DFT results

[rev-vdW-DF2] hexagonal WPF (No. 187): DOS within ~0.2 eV of EF = 0.928 states/eV per atom
[DFT (LDA)] ScPb3B3 (R3m): DOS within ~0.2 eV of EF = 0.622 states/eV per atom
[r²SCAN+rVV10] C15 KBi2 (remark: doubtful: the k-mesh, or the interpolation on it, may be too coarse): DOS within ~0.2 eV of EF = 0.624 states/eV per atom
[rSCAN] monoclinic PtNi3Ti2Si2 (No. 6): DOS within ~0.2 eV of EF = 0.440 states/eV per atom
[WC] monoclinic TiPtTe4 (No. 10), external pressure of 6 GPa: DOS within ~0.2 eV of EF = 0.603 states/eV per atom, highest spin magnetic moment among all atomic sites = 0.001 μ_B
[DFT-r2SCAN] tetragonal K2ZrMoO6 (No. 123): DOS within ~0.2 eV of EF = 0.105 states/eV per atom
[WC] rhombohedral CaGa2 (No. 166), cell parameters taken from CaSi2: DOS within ~0.2 eV of EF = 0.763 states/eV per atom, average electron speed at the Fermi level = 5.340 10⁵ m/s
[DFT-PBEsol] rhombohedral Fe2OSe (No. 166) (remark: not the ground state): DOS within ~0.2 eV of EF = 0.879 states/eV per atom, average electron speed at the Fermi level = 2.315 10⁵ m/s, degree of spin polarisation around EF = -43.20 %, highest spin magnetic moment among all atomic sites = 2.912 μ_B
[RPBE] monoclinic RuNi3Si4 (No. 6), (001) plane strained biaxially by +1%: DOS within ~0.2 eV of EF = 0.237 states/eV per atom
[DFT-PBEsol] cubic LuCu2Li (No. 225), cell parameters taken from LuCu2In: DOS within ~0.2 eV of EF = 0.684 states/eV per atom, average electron speed at the Fermi level = 5.433 10⁵ m/s
[RPBE] face-centered cubic Pt: DOS within ~0.2 eV of EF = 1.772 states/eV per atom, average electron speed at the Fermi level = 4.305 10⁵ m/s
[DFT (LDA)] hexagonal MnWSn (No. 194), cell parameters taken from MnFeSn: DOS within ~0.2 eV of EF = 0.643 states/eV per atom, degree of spin polarisation around EF = 0.67 %, highest spin magnetic moment among all atomic sites = 2.031 μ_B